Computed values

Formula	Space group	Method	Result
Ru7IrO16	Immm	DFT (r2SCAN)	NN Ru–O separation 1.93 Å; NN Ir–O separation 1.94 Å
monoclinic ZnCuF5	#14	DFT (r2SCAN)	convex hull distance ΔE_hull 42 meV per atom; cohesive energy 3.41 eV/atom; theoretical density 4.61 g/cc
tetragonal SnGa2AuBa	#107	DFT (r2SCAN)	average volume per atom 25 Å³ per atom
rhombohedral IrCs4H6	#167	r²SCAN+rVV10	average atomic basin volume of cesium from Bader analysis 51.6 Å³; average atomic basin volume of iridium from Bader analysis 20.3 Å³; average atomic basin volume of hydrogen from Bader analysis 12.6 Å³
Ir2CuGe	Fm-3m	DFT (r2SCAN)	heat of formation -0.1 eV/atom
tetragonal Ga2AgNi2	#127	DFT (r2SCAN)	electron occupation of the 3d subshell per nickel atom 8.9; mean energy of the filled nickel 3d states measured from the Fermi level -2.01 eV; electron occupation of the 4d subshell per silver atom 9.8; mean energy of the filled silver 4d states measured from the Fermi level -5.25 eV; electron occupation of the 4s subshell per gallium atom 1.2; mean energy of the filled gallium 4s states measured from the Fermi level -7.36 eV
tetragonal AlMnCoO4	#91	hybrid DFT (HSE06)	theoretical E_gap 2.7 eV
monoclinic Ag2Ca2F7	#12	DFT (r2SCAN)	μ0M 0.057 T
triclinic Al9CrO18B2	#1	r²SCAN+U	DOS effective mass md* of the conduction band 7.3 m_0; effective DOS Nc (T = 300 K) 5e+20 cm^-3; energy separation to the next conduction band of the same spin 0.15 eV; separation between Ec↑ and Ec↓ 0.41 eV; hole eff. mass 13 m_0; hole density-of-states effective mass 7.3 m_0
Na3PtIn3O8	R-3m	DFT (r2SCAN)	average volume per atom 13 Å³ per atom
ScZr2Ru4Ga	R-3m	DFT (r2SCAN)	unscreened plasma frequency 4.11 eV; square root of the mean-square Fermi velocity 4.74 ×10⁵ m/s; product of resistivity and mean free path 14.8 ×10⁻¹⁶ Ω m²; minimum unscreened plasma frequency 4.02 eV; maximum plasma frequency 4.27 eV; electrical resistivity times electron mean free path (ρ·λ) for transport along the best axis 13.8 ×10⁻¹⁶ Ω m²
Mg2VCl6	C2/m	r²SCAN+U+rVV10	electric field gradient Vzz at Mg 0.23 ×10²¹ V/m²; Mg-site field-gradient asymmetry parameter 0.07; magnitude of e²qQ/h at the Mg site 1.11 MHz; highest NQR transition frequency for Mg 0.332 MHz; electric field gradient Vzz at V -0.23 ×10²¹ V/m²; V-site field-gradient asymmetry parameter 0.09